Computed values

Calculations on NbSn2 on AlN(10-10) with DFT (r2SCAN) yield an interface energy of 2.21 J/m². Calculations on the ZnO (10-10)–V3B2 interface with DFT (r2SCAN) yield an interface energy of 0.57 J/m². Calculations on the Si (111)–LaH2 interface with DFT (r2SCAN) yield an interface energy of -0.06 J/m². Calculations on Pt2Te3 on ZnO(0001) with DFT (r2SCAN) yield an interface energy of 1.13 J/m².